Task: estimate the DFT (r2SCAN) result for CaLaMgO₆Ta in Pc, No. 7.
Answer: mean atoms-in-molecules (AIM) basin volume for Ca 11.8 Å3, mean atoms-in-molecules (AIM) basin volume for La 17.5 Å3, mean atoms-in-molecules (AIM) basin volume for Mg 4.5 Å3, mean atoms-in-molecules (AIM) basin volume for Ta 8.8 Å3 and mean atoms-in-molecules (AIM) basin volume for O 13.4 Å3

Q: What does DFT (r2SCAN) give for CaBe2Ge2-type Ir₂LaSi₂?
A: The free-carrier plasma frequency is 3.93 eV, the rms electron group velocity at EF is 4.44 ×10⁵ m/s, the ρ·λ is 15.2 ×10⁻¹⁶ Ω m², the smallest principal plasma frequency is 2.23 eV, the Drude plasma energy (maximum over directions) is 4.55 eV and the ρλ along the most favorable axis is 11.9 ×10⁻¹⁶ Ω m².

Q: What does DFT (r2SCAN) give for Ta₅TiW₂ in I4/mmm, No. 139?
A: The NN Ta–W separation is 2.78 angstrom, the closest Ta–Ta contact distance is 2.87 angstrom and the NN Ti–Ta separation is 2.87 angstrom.

Q: What does DFT (r2SCAN) give for Hf3VFe8 in R3m?
A: The spontaneous magnetization is 0.96 T and the spin polarization ratio at the Fermi level is -27 %.

Task: estimate the hybrid DFT (HSE06) result for FePt6Sn in P4/mmm.
Answer: calculated energy gap 0.0 eV

Q: What does DFT (r2SCAN) give for Ru-99 Mossbauer data on Ge₆Ru₇Y₄ in Im3̄m, No. 229?
A: The ⟨δ⟩ relative to Ru metal is -0.34 mm/s.

Q: What does r2SCAN+rVV10 give for MgS2O6·6H2O in P-1?
A: The distance to the convex hull is 32 meV per atom, the cohesion energy is 3.92 eV/atom and the ρ_calc is 1.75 g/cm³.
Experimentally, MgS2O6(H2O)6 (phase not stated) has a density of 1.666 g/cm³.

Task: estimate the DFT (r2SCAN) result for HfFeCoSi2 in I-4m2.
Answer: V/N 13 A^3/atom

Task: estimate the DFT (r2SCAN) result for YNi6Pt6 in Immm.
Answer: local magnetic moment on Y -0.04 Bohr magnetons

Q: What does DFT (r2SCAN) give for Rh₅Ta₄ in I4/mmm, No. 139?
A: The occupation n_5d per Ta atom is 3.8, the occupied Ta 5d band center relative to the Fermi level is -3.13 eV, the occupation n_4d per Rh atom is 8.2 and the occupied Rh 4d band center relative to the Fermi level is -3.52 eV.

Task: estimate the DFT (r2SCAN) result for As₂NiZr₆ in P6̄2m, No. 189.
Answer: Zr 4d partial density of states at the Fermi level per eV per Zr atom 0.87, Ni 3d partial density of states at the Fermi level per eV per Ni atom 0.42, As 4s partial density of states at the Fermi level per eV per As atom 0.010 and As 4p partial density of states at the Fermi level per eV per As atom 0.089

Task: estimate the r2SCAN+rVV10 result for CdBr₂·2H₂O in C2/m, No. 12.
Answer: formation energy -1.0 eV/atom

Task: estimate the r2SCAN + spin-orbit coupling result for CdCl₆Zn₂ in C2/c, No. 15.
Answer: spin-splitting energy ΔE (VB) 0.00 meV, k-linear spin-splitting coefficient of the valence band 0.00 eV Å, spin-splitting energy ΔE (CB) 0.00 meV and spin-splitting coefficient αCB 0.00 eV Å

Task: estimate the DFT (r2SCAN) result for AgAs₂CuSr₂ in P6̄m2, No. 187.
Answer: conduction-band effective mass parallel to the ab plane 0.043 mₑ and conduction-band effective mass along c 0.37 mₑ

Task: estimate the r2SCAN+U result for Cr₂O₈Sr₃Y in P1, No. 1.
Answer: band-gap shift per unit pressure -18.3 meV/GPa, calculated band gap volume deformation potential 2.54 eV, calculated rate of change of the minimum vertical gap with the natural logarithm of volume 1.35 eV, relative change in magnetic moment per unit volumetric strain, (dM/M)/(dV/V) 0.26 and incompressibility K 139 GPa

Q: What does r2SCAN+rVV10 give for C₁₈H₄₂O₂OsP₂ in P1̄, No. 2?
A: The occupation n_5d per Os atom is 6.1, the normalized first moment of the occupied Os 5d projected density of states about the VBM is -2.23 eV, the occupation n_1s per H atom is 0.7, the normalized first moment of the occupied H 1s projected density of states about the VBM is -5.33 eV, the occupation n_2p per C atom is 3.1 and the normalized first moment of the occupied C 2p projected density of states about the VBM is -5.28 eV.

Task: estimate the r2SCAN + spin-orbit coupling result for Ba2Hf3Se8 in C2/m.
Answer: spin-splitting energy ΔE (VB) 0.00 meV, k-linear spin-splitting coefficient of the valence band 0.00 eV Å, spin-splitting energy ΔE (CB) 0.00 meV and spin-splitting coefficient αCB 0.00 eV Å

Task: estimate the DFT (r2SCAN) result for Ag₇Al₂Ca₃ in R3̄m, No. 166.
Answer: density of states at the Fermi level 0.40 per eV per atom

Q: What does DFT (r2SCAN) give for CoFe₄ in Fmmm, No. 69?
A: The density of states at the Fermi level is 0.47 per eV per atom.

Q: What does hybrid DFT (HSE06) give for In3Ga2F9 in R-3c?
A: The calculated min. direct gap is 4.33 eV and the calculated Eg^SOC is 4.21 eV.

Q: What does DFT (r2SCAN) give for C₂GeSSc₄ in P6̄m2, No. 187?
A: The Sc 3d partial density of states at the Fermi level per eV per Sc atom is 0.074, the Ge 4s partial density of states at the Fermi level per eV per Ge atom is 0.023, the Ge 4p partial density of states at the Fermi level per eV per Ge atom is 0.35, the C 2p partial density of states at the Fermi level per eV per C atom is 0.008 and the S 3p partial density of states at the Fermi level per eV per S atom is 0.003.

Task: estimate the DFT (r2SCAN) result for Au₃CuSc₄ in R3̄m, No. 166.
Answer: calculated energy gap 0.0 eV

Task: estimate the DFT (r2SCAN) result for Ag₄BiPd₃ in I4/mmm, No. 139.
Answer: density of states at the Fermi level 0.35 per eV per atom

Q: What does r2SCAN+U+rVV10 give for Cl₈Fe₂Pd in C2/m, No. 12?
A: The VB1–VB2 splitting in the spin channel of the VBM is 0.15 eV.